DFT results

- L12 YPt3 (Pm-3m): DFT-PBE D(E) averaged from about 0.2 eV below to about 0.2 eV above E$_{F}$ 0.690 states/eV per atom, ⟨v$_{F}$⟩ 3.996 10⁵ m/s
- orthorhombic nickel monogermanide, +2% biaxial strain in the (001) plane: DFT-PBEsol D(E) averaged from about 0.2 eV below to about 0.2 eV above E$_{F}$ 0.283 states/eV per atom, strain energy 6.451 meV atom⁻¹, mean in-plane stress (negative in compression) 4.071 GPa
- PtTe2 (P-3m1): SCAN D(E) averaged from about 0.2 eV below to about 0.2 eV above E$_{F}$ 0.395 states/eV per atom
- BaTaTe$_{3}$ (barium tantalum telluride) (#194): DFT (LDA) D(E) averaged from about 0.2 eV below to about 0.2 eV above E$_{F}$ 0.447 states/eV per atom
- ZnAl2 (P-3m1), -3% biaxial strain in the (0001) plane: DFT-PBE D(E) averaged from about 0.2 eV below to about 0.2 eV above E$_{F}$ 0.358 states/eV per atom, ⟨v$_{F}$⟩ 12.44 10⁵ m/s, strain energy 18.37 meV atom⁻¹, mean in-plane stress (negative in compression) -5.593 GPa
- Hf$_{2}$Ti$_{3}$SiCN$_{3}$ (#44), on the lattice of Hf2Zr3SiCN3: DFT-PBE D(E) averaged from about 0.2 eV below to about 0.2 eV above E$_{F}$ 0.393 states/eV per atom
- trigonal ordered HfS₀.₅Se₀.₅Te (P3m1): DFT (LDA) D(E) averaged from about 0.2 eV below to about 0.2 eV above E$_{F}$ 0.216 states/eV per atom
- ordered Ta$_{0.4}$Nb$_{0.6}$N (#12), at 8 GPa: DFT-r2SCAN D(E) averaged from about 0.2 eV below to about 0.2 eV above E$_{F}$ 0.332 states/eV per atom
- PtMoS4, sheet: DFT-PBEsol D(E) averaged from about 0.2 eV below to about 0.2 eV above E$_{F}$ 0.783 states/eV per atom
- AuCu3-type LaPb$_{3}$, +1% biaxial strain in the (001) plane: r2SCAN+SOC D(E) averaged from about 0.2 eV below to about 0.2 eV above E$_{F}$ 0.666 states/eV per atom, mean in-plane stress (negative in compression) 0.499 GPa
- NbPt$_{2}$S$_{2}$Te$_{4}$ (#156): DFT (LDA) D(E) averaged from about 0.2 eV below to about 0.2 eV above E$_{F}$ 0.572 states/eV per atom
- Sn$_{2}$PbSi (tin lead silicide) (#25), +0.75% uniaxial strain along [010]: DFT-PBEsol (remark: doubtful) D(E) averaged from about 0.2 eV below to about 0.2 eV above E$_{F}$ 0.112 states/eV per atom